DFT results

Within r²SCAN, Hf₂AgZn₁₆ (R3m) is found to have a mean Bader charge on hafnium atoms of 1.48 e, a mean Bader charge on silver atoms of -0.50 e and a mean Bader charge on zinc atoms of -0.15 e.